## In-Ga-Zn oxide (amorphous, 1:2:1 metal atomic ratio), O atom (neighbours Ga at 1.82 Å (which has 4 O), Ga at 1.94 Å (5 O), In at 2.05 Å (5 O)), undefected host, quenched structure no. 7, broadening width 1 eV, energies corrected to reproduce the experimental peak in ZnO
r2SCAN with half a core hole results
remark: not checked against measurements; a learned potential made the glass
peak absorption cross section at the oxygen K edge (1st peak out of 3): 0.94 Mb
oxygen K-edge photoabsorption cross section at peak 2 of 3: 1.06 Mb
oxygen K-edge X-ray absorption cross section at peak 3 of 3: 0.80 Mb

## single Rh adatom at a densely packed step edge of Au(100)
transition-state theory on r2SCAN+rVV10 results
remark: this method missed its lab check on barriers; the adatom is metastable, as it's lower once it enters or rearranges the surface; functionals disagree on its spin; the prefactor is assumed, and may be tenfold off
rate constant k(25 °C) per path for descent of the step by the exchange mechanism: 370000 s⁻¹
rate constant k(100 °C) per path for descent of the step by the exchange mechanism: 9.5e+06 s⁻¹
rate constant k(250 °C) per path for descent of the step by the exchange mechanism: 3.9e+08 s⁻¹
rate constant k(400 °C) per path for descent of the step by the exchange mechanism: 3e+09 s⁻¹